{"compound": "WP", "space_group": "P-6m2, hexagonal", "system": "(11-20) face, 6.4 Å thick film", "method": "PBEsol", "density of states within about 0.2 eV of the Fermi level [states/eV per atom]": 0.590}
{"compound": "PtCu2", "space_group": "P-3m1", "system": "(11-20) surface, 4.0 Å film", "method": "PBEsol", "density of states within about 0.2 eV of the Fermi level [states/eV per atom]": 0.844}
{"compound": "Ta3Hf2", "space_group": "C2/m, monoclinic", "system": "(100) face, 20.7 Å thick film", "method": "rev-vdW-DF2", "density of states within about 0.2 eV of the Fermi level [states/eV per atom]": 1.316}
{"compound": "nickeline (NiAs)", "space_group": "P63/mmc, hexagonal", "method": "optB88-vdW", "density of states within about 0.2 eV of the Fermi level [states/eV per atom]": 0.586}